GdAu2Mg (space group Fm-3m) | LDA+U | D(E) averaged from about 0.2 eV below to about 0.2 eV above E_F 0.602 states/eV per atom | average electron speed at the Fermi level 6.638 10⁵ m/s | spin polarization near the Fermi level 2.90 % | maximum atom-resolved spin moment 6.938 μ_B
orthorhombic AlGa3NSb3 (space group Pmm2, #25) | r2SCAN+rVV10 | D(E) averaged from about 0.2 eV below to about 0.2 eV above E_F 0.119 states/eV per atom
PdO2F5 (space group P1), at 1 GPa | r2SCAN+rVV10 | D(E) averaged from about 0.2 eV below to about 0.2 eV above E_F 0.678 states/eV per atom
cubic Li2PbSi (space group F-43m, #216) | r²SCAN | D(E) averaged from about 0.2 eV below to about 0.2 eV above E_F 0.312 states/eV per atom | average electron speed at the Fermi level 6.024 10⁵ m/s
tetragonal Fe2Si2U (space group I4/mmm, #139) | PBEsol | D(E) averaged from about 0.2 eV below to about 0.2 eV above E_F 0.800 states/eV per atom | spin polarization near the Fermi level -9.44 % | maximum atom-resolved spin moment 0.418 μ_B
rhombohedral CHf6Sb (space group R-3, #148) | optB88-vdW | D(E) averaged from about 0.2 eV below to about 0.2 eV above E_F 0.486 states/eV per atom
tetragonal CoPtSi2Sr2 (space group P-4m2, #115), +0.8% (001) biaxial strain | PBEsol | D(E) averaged from about 0.2 eV below to about 0.2 eV above E_F 0.570 states/eV per atom | strain energy per atom 1.242 meV/atom | mean in-plane normal stress in the tension-positive convention 0.724 GPa
monoclinic dimolybdenum trisulfide (Mo2S3) (space group P2_1/m, #11), +0.5% [010] uniaxial strain | mBEEF | D(E) averaged from about 0.2 eV below to about 0.2 eV above E_F 0.401 states/eV per atom